First-principles data

* triclinic ZnIn2TeSe3 [P1]: r²SCAN+rVV10 and r²SCAN (remark: signs depend on the cell's orientation) piezoelectric strain coefficient d31 2.4 pC/N, piezoelectric strain coefficient d32 -1.4 pC/N, piezoelectric strain coefficient d33 -0.4 pC/N, piezoelectric strain coefficient d34 1.0 pC/N, piezoelectric strain coefficient d35 1.5 pC/N, piezoelectric strain coefficient d36 -7.2 pC/N
* LiInRh4O8 [F-43m]: r²SCAN (remark: signs depend on the cell's orientation) piezoelectric strain coefficient d14 4.2 pC/N
* Ag2CdGeTe2Se2 [C2]: r²SCAN+rVV10 and r²SCAN (remark: signs depend on the cell's orientation) piezoelectric strain coefficient d14 -4.8 pC/N, piezoelectric strain coefficient d16 8.7 pC/N, piezoelectric strain coefficient d21 6.0 pC/N, piezoelectric strain coefficient d22 1.9 pC/N, piezoelectric strain coefficient d23 -6.1 pC/N, piezoelectric strain coefficient d25 -1.2 pC/N
* tetragonal Ag2ZnSiTe4 [I-42m]: r²SCAN+rVV10 and r²SCAN (remark: signs depend on the cell's orientation) piezoelectric strain coefficient d14 -1.1 pC/N, piezoelectric strain coefficient d36 -1.8 pC/N
* tetragonal Na5Tm4Si4O16F [I-4]: r²SCAN (remark: signs depend on the cell's orientation) piezoelectric strain coefficient d14 -1.2 pC/N, piezoelectric strain coefficient d15 -0.1 pC/N, piezoelectric strain coefficient d31 -3.4 pC/N, piezoelectric strain coefficient d36 -2.1 pC/N
* orthorhombic Cu2ZnSiTe2Se2 [Fmm2]: r²SCAN (remark: signs depend on the cell's orientation) piezoelectric strain coefficient d15 2.2 pC/N, piezoelectric strain coefficient d24 -1.1 pC/N, piezoelectric strain coefficient d31 1.2 pC/N, piezoelectric strain coefficient d32 -1.2 pC/N, piezoelectric strain coefficient d33 0.5 pC/N
* orthorhombic Ag2GeO3 [Cmc2_1]: r²SCAN (remark: signs depend on the cell's orientation) piezoelectric strain coefficient d15 -0.5 pC/N, piezoelectric strain coefficient d24 1.8 pC/N, piezoelectric strain coefficient d31 13.8 pC/N, piezoelectric strain coefficient d32 6.2 pC/N, piezoelectric strain coefficient d33 -27.0 pC/N
* monoclinic Sn4Se3S [Pm]: r²SCAN+rVV10 and r²SCAN (remark: signs depend on the cell's orientation) piezoelectric strain coefficient d11 -6.0 pC/N, piezoelectric strain coefficient d12 1.2 pC/N, piezoelectric strain coefficient d13 3.5 pC/N, piezoelectric strain coefficient d15 -1.0 pC/N, piezoelectric strain coefficient d24 2.2 pC/N, piezoelectric strain coefficient d26 -3.9 pC/N